Calculated properties

- bare La₂O₃(0001) in its hexagonal polymorph, ordered monolayer of the amine C12H27N (R-NH2 → RNH2*, R = dodecyl): optB88-vdW on rev-vdW-DF2 geometries (remark: this kind of calculation missed its lab check) packing density with the lowest energy per molecule (out of 2.99, 3.74 and 4.99) 3.74 molecules/nm²
- clean Ir(111) single-crystal surface, ordered monolayer of the carboxylic acid C5H10O2 (R-COOH → RCOO* + ½ H2, R = butyl): r2SCAN+rVV10 on rev-vdW-DF2 geometries (remark: this kind of calculation missed its lab check) packing density with the lowest energy per molecule (out of 3.93, 4.49 and 5.24) 4.49 molecules/nm²
- clean Nb(110) single-crystal surface, ordered monolayer of the carboxylic acid C9H18O2 (R-COOH → RCOO* + ½ H2, R = octyl): rev-vdW-DF2 (remark: this kind of calculation missed its lab check; at one density or more, a carboxylate has bent over, and binds through its carbon too) packing density with the lowest energy per molecule (out of 3.72, 4.34 and 5.21) 3.72 molecules/nm²
- (001) face of bare monoclinic HfO₂, ordered monolayer of the carboxylic acid C7H5F9O2 (R-COOH → RCOO* + H*, R = 1H,1H,2H,2H-perfluorohexyl, H* on a surface anion): BEEF-vdW on rev-vdW-DF2 geometries (remark: this kind of calculation missed its lab check; at one density or more, includes a rearrangement of the surface) packing density with the lowest energy per molecule (out of 1.9, 2.53 and 3.79) 1.90 molecules/nm²
- unpassivated (101̄0) face of wurtzite ZnO, ordered monolayer of the thiol C7H8S (R-SH → RS* + H*, R = benzyl, H* on a surface anion): rev-vdW-DF2 (remark: this kind of calculation missed its lab check) packing density with the lowest energy per molecule (out of 2.39, 2.98 and 3.98) 2.39 molecules/nm²
- H–Si(111) (one H on each surface Si), ordered monolayer of the alkene C8H3F5 (Si-H* + R-CH=CH2 → Si-CH2CH2R*, R = pentafluorophenyl): optB88-vdW on rev-vdW-DF2 geometries (remark: this kind of calculation missed its lab check) packing density with the lowest energy per molecule (out of 2.61, 3.13 and 3.91) 3.91 molecules/nm²
- clean Ag(111) single-crystal surface, ordered monolayer of the carboxylic acid C13H10O2 (R-COOH → RCOO* + ½ H2, R = biphenyl-4-yl): r2SCAN+rVV10 on rev-vdW-DF2 geometries (remark: this kind of calculation missed its lab check) packing density with the lowest energy per molecule (out of 3.47, 3.97 and 4.63) 4.63 molecules/nm²
- clean rutile SnO₂(110) slab, ordered monolayer of the thiol C6H6S (R-SH → RS* + H*, R = phenyl, H* on a surface anion): r2SCAN+rVV10 on rev-vdW-DF2 geometries (remark: this kind of calculation missed its lab check; sensitive to the slab's thickness) packing density with the lowest energy per molecule (out of 2.33, 3.11 and 4.66) 2.33 molecules/nm²
- bare rutile GeO2(110), ordered monolayer of the thiol C10H5F17S (R-SH → RS* + H*, R = 1H,1H,2H,2H-perfluorodecyl, H* on a surface anion): rev-vdW-DF2 (remark: this kind of calculation missed its lab check; sensitive to the slab's thickness) packing density with the lowest energy per molecule (out of 2.24, 2.8 and 3.74) 2.80 molecules/nm²